First-principles data

The reaction Al* + 3 F* + 3 HCl(g) → Al vacancy + AlCl3(g) + 3 HF(g) at a top Al atom (originally bonded to 6 F) on α-AlF3(01-12), six-coordinated site (1.92 nm² slab cell) was studied in HSE06-D3(BJ)//r²SCAN+rVV10 (remark: r2SCAN+rVV10 missed its lab check on which materials etch), where its overall reaction energy per atom removed equals 5.77 eV. Within r²SCAN+rVV10, the reaction Sc* + 3 F* + PEt3(g) → Sc vacancy + ScF3(PEt3)(g) at a top Sc atom (originally bonded to 5 F) on five-coordinate site of ScF3(100) (1.62 nm² slab cell) (remark: not checked against measurements; includes a rearrangement of the surface; the vacancy's form may be peculiar to r2SCAN+rVV10) is found to have an overall reaction energy per atom removed of 3.92 eV. The reaction Zr* + 4 F* + HNMe2(g) → Zr vacancy + ZrF3(NMe2)(g) + HF(g) at a top Zr atom (originally bonded to 6 F; already out on the surface, 6.4 Å from its lattice site) on fluorinated monoclinic ZrO2(-111), with 18.0 F per nm² (in a rebuilt form of the surface, 1.33 nm² cell) was studied in r²SCAN+rVV10 (remark: this method missed its lab check on which materials etch; the surface has many rebuilt forms, and lower ones may exist; the surface is metastable, as it has a lower form), where its overall reaction energy per atom removed equals 3.66 eV.